Simulation summary

amorphous Al2O3 with 7.2 OH/nm², HCOOH adsorbed, 1.11 nm² supercell by HSE06-D3(BJ)//r2SCAN+rVV10 (remark: not checked against measurements; includes a surface proton's move; one patch of a glass that a learned potential made; the slab has a lower form) → adsorption energy for molecular (undissociated) adsorption, negative if favourable -1.27 eV
bare Mo(110), MoO2Cl2 adsorbed on a full inhibitor layer of benzaldehyde (bound by benzaldehyde → C7H5O* + ½ H2; 2.0 per nm²), 1.54 nm² cell, gas at 10 Pa by transition-state theory on rev-vdW-DF2//r2SCAN+rVV10 (remark: not checked against measurements; with estimated vibrations) → base-10 logarithm of the equilibrium fractional coverage of the intact adsorbate at 400 °C, without reactions 0.0
Si in Fd-3m, No. 227, Si-site Se at the (111) ESF, charge state 0 by r2SCAN (VASP) → defect relaxation volume away from the fault, in the bulk-like region 4.1 Å^3
monoclinic HfO2 in P2_1/c, No. 14, complex of the O self-interstitial and a Si atom occupying a Hf lattice site, charge -2, at a 3-fold site of O, C1 symmetry, local vibrational mode: the 3rd highest of 3 by r2SCAN (remark: may lie within the host's longitudinal optical band) → fraction of the mode's kinetic energy on one O atom 1.67 Å from the defect Si atom 0.29, fraction of the mode's kinetic energy on one O atom 1.65 Å from the defect Si atom 0.25, fraction of the mode's kinetic energy localized on the defect's Si atom 0.23, fraction of the mode's kinetic energy on one O atom 1.64 Å from the defect Si atom 0.06, fraction of the mode's kinetic energy on one O atom 2.42 Å from the defect O atom 0.03
In-Ga-Zn oxide (amorphous, 2:1:2 metal atomic ratio), O atom (bonded to 2 In, 1 Ga and 1 Zn at 1.91 to 2.30 Å), defect-free, melt-quenched sample 3 by r2SCAN with semicore states (remark: such values missed their lab check; a learned potential made the glass) → C_Q(¹⁷O) -1.94 MHz
reaction Si2H6* + Cl* → SiH3SiH2* + HCl* on the W(110) surface by r2SCAN+rVV10//rev-vdW-DF2 (remark: not checked against measurements; an adsorbate has partly split) → reaction energy E_rxn, non-interacting separate adsorbates 2.28 eV
amorphous InGaZnO4 with a low mass density of 4.75 g cm⁻³, O atom (bonded to 2 In and 1 Ga at 1.85 to 2.17 Å), defect-free, melt-quenched sample 5 by r2SCAN (remark: such values missed their lab check; a learned potential made the glass) → C_Q(¹⁷O) -3.91 MHz, EFG asymmetry parameter η 0.56
CdTe in F-43m, No. 216, (111) ISF, ε∥ = +2% (biaxial, in-plane, tension positive) by r2SCAN → expansion normal to the fault plane 0.026 Å, potential energy offset for electrons across the fault, cation-face side minus anion-face side 0.032 eV
aqueous cleavage of the Si-H bond of Si(BH3⁻)(SiH3)(OH)-H (a cluster model of silicon with boron) by HF2⁻, adduct-free direct pathway, 1 M etchant, 3 added explicit waters by B3LYP-D4/C-PCM (remark: this method missed its lab check; continuum solvation is poor at so high a charge) → Gibbs free energy increase at 25 °C between the two points that define the ωB97M-V barrier 111.2 kJ mol⁻¹
OH-terminated α-cristobalite SiO2(101), 4.9 single SiOH/nm², reaction O-H* + SiMe3(NEt2) → O-SiMe2(NEt2)* + CH4 (first ligand exchange), 1.63 nm² surface cell by transition-state theory on ωB97M-V//r2SCAN+rVV10 (remark: r2SCAN+rVV10 missed its lab check on barriers) → log10 k_ads→TS (k in s⁻¹) at 100 °C -13.1, log10 k_ads→TS (k in s⁻¹) at 200 °C -7.6, log10 k_ads→TS (k in s⁻¹) at 300 °C -3.9, log10 k_ads→TS (k in s⁻¹) at 400 °C -1.4
clean Ru(0001), reaction SiMe2Cl2 → SiC2H6* + Cl* + Cl* (in which further bonds part too; SiMe2Cl2 = dichlorodimethylsilane), 1.01 nm² supercell by RPBE//r2SCAN+rVV10 (remark: not checked against measurements; other bonds change too) → reaction energy from the separated reactants to the adsorbed products, with the surface annealed -1.15 eV
In-Ga-Zn oxide (amorphous, 1:1:4 metal atomic ratio), Zn atom (bonded to 4 O; 3.90 Å from the defect) at interstitial H (charge -1; as a hydroxyl; nearest metals Zn at 2.2 Å, Zn at 2.7 Å, In at 2.7 Å, Zn at 2.7 Å and Zn at 2.8 Å) by r2SCAN (remark: such values missed their lab check; a learned potential made the glass; it may ionize in a larger cell; metals trap two of the electrons, and in HSE06 such forms are almost never as stable as charge +1) → electric quadrupole interaction constant C_Q(⁶⁷Zn) -13.3 MHz, EFG asymmetry parameter η 0.77
one As atom filling a single Cu vacancy 3.5 Å beneath the Al-terminated (001) facet of CuAl2 (θ) by RPBE on rescaled rev-vdW-DF2 geometries (remark: the same calculation in rev-vdW-DF2 missed its lab check on pure metals) → substitutional incorporation energy (As source: gaseous AsH3 minus 3/2 H2, Cu sink: crystalline Cu) 1.01 eV
H_i in a-In-Zn-O (In:Zn = 5:1), sample average by HSE06 (relaxed in HSE06) (remark: a learned potential made the glass; not checked against measurements; the RPA puts such levels lower in energy) → (+1/-1) transition level below the conduction band minimum (most stable site for each charge state, hydride only for charge -1) -1.26 eV
In-Ga-Zn oxide (amorphous, 5:1:6 metal atomic ratio), In atom (neighbours O at 2.16, 2.17, 2.18, 2.20 and 2.31 Å; nearest metal Ga at 2.97 Å; 2.13 Å from the defect) at an O vacancy (charge +1; the missing O was bonded to 1 In, 1 Ga and 2 Zn; nearest metals Ga at 1.6 Å, In at 2.1 Å, Zn at 2.2 Å, Zn at 2.9 Å and Zn at 2.9 Å) by r2SCAN (remark: a learned potential made the glass; it may ionize in a larger cell; this form is never the stable one in HSE06) → s-orbital spin population in the atom's PAW sphere 0.044 electrons, p-projected spin density integrated over the atomic PAW sphere 0.040 electrons, spin-up minus spin-down d occupation in the atom's PAW sphere 0.013 electrons
amorphous Ga-Zn oxide (Ga:Zn = 5:1), Ga atom (bonded to 4 O; 3.57 Å from the defect) at interstitial H (charge +1; as a hydroxyl; nearest metals Ga at 2.3 Å, Ga at 2.4 Å, Zn at 2.4 Å, Ga at 2.7 Å and Ga at 2.8 Å) by LAK on r2SCAN geometries (remark: such values missed their lab check; a learned potential made the glass; the sign means little, as η is near 1) → ⁷¹Ga quadrupolar coupling constant C_Q -13.2 MHz
gaseous AlMe2(NH2), name: amidodimethylaluminium by binary-encounter-Bethe (BEB) theory on Hartree-Fock orbitals with an ωB97M-V threshold (remark: not checked against measurements) → rate coefficient for ionization by electron impact (Maxwell–Boltzmann distribution, k_BT_e = 2 eV) 3.5e-16 m³/s, rate coefficient for ionization by electron impact (Maxwell–Boltzmann distribution, k_BT_e = 3 eV) 2.7e-15 m³/s, rate coefficient for ionization by electron impact (Maxwell–Boltzmann distribution, k_BT_e = 5 eV) 1.7e-14 m³/s, rate coefficient for ionization by electron impact (Maxwell–Boltzmann distribution, k_BT_e = 10 eV) 8.6e-14 m³/s
orthorhombic Sb2Se3, Y atom occupying a Sb lattice site, 4c Wyckoff site, 6 Se neighbors, mean distance 2.95 Å by DD-RSH-CAM (remark: a charge may not be stable) → maximum stable charge state 2 e
AlF overlayer on CoAl(110) with both Al and Co exposed, surface cell area 0.91 nm² by RPBE//rev-vdW-DF2 (remark: not checked against measurements) → average chemisorption or physisorption energy per adsorbate at 13.2 per nm², negative if bound -1.90 eV
porous methylated silica glass (SiCOH) containing two CH3 groups per three Si (modeled by Si27C18O45H54), reaction Si-CH3 + NH3 → Si-NH2 + CH4 of one molecule with one Si-CH3 bond, reactant complex at a single typical site: bond length 1.83 Å, Si under attack with 3 O and 1 C neighbors, departing C with 3 H and 1 Si neighbors at 110°, 110° and 112° to the bond by r2SCAN+rVV10 (remark: the glass is a bond-switching model) → atoms-in-molecules (AIM) charge on the Si undergoing attack 3.16 e, q_Bader(leaving C) -0.79 e, q_Bader(N of the molecule) -1.20 e, Bader charge q(H) of the transferred atom 0.42 e
In-Ga-Zn oxide (amorphous, 2:2:1 metal atomic ratio), O atom (neighbours Zn at 1.94 Å (which has 4 O), Ga at 1.98 Å (5 O), Ga at 2.00 Å (5 O), In at 2.36 Å (6 O)), defect-free, melt-quenched sample 4 by r2SCAN (remark: not checked against measurements; a learned potential made the glass) → O 1s binding energy shift in the initial-state approximation, relative to the O mean in the pristine film 0.39 eV
2H-MoSe2, interstitial Zn by G0W0@r2SCAN + r2SCAN+rVV10 relaxation energies (remark: a lower state may be missing; not converged with the cell's size; not checked against measurements) → (+2/+1) double donor level above the valence band 0.38 eV, (+1/0) donor level above the valence band 0.69 eV
In-Ga-Zn oxide (amorphous, 1:3:2 metal atomic ratio), Zn atom (bonded to 4 O; 3.48 Å from the defect) (the lower in coupling of 2 such) at an O vacancy (charge 0; the missing O was bonded to 3 Ga; nearest metals Ga at 1.4 Å, Ga at 1.7 Å, Ga at 1.9 Å, Zn at 3.5 Å and Zn at 3.5 Å) by r2SCAN (remark: such values missed their lab check; a learned potential made the glass) → electric quadrupole interaction constant C_Q(⁶⁷Zn) 7.5 MHz, EFG asymmetry parameter η 0.60
N on O's site in amorphous Ga2O3, at an O site originally bonded to Ga at 1.83 Å, Ga at 1.91 Å, Ga at 1.92 Å by r2SCAN (remark: a learned potential made the glass; not checked against measurements, and a related check on crystals missed; the RPA puts such levels lower in energy; one site in one model) → (+1/-1) transition level below the conduction band 1.50 eV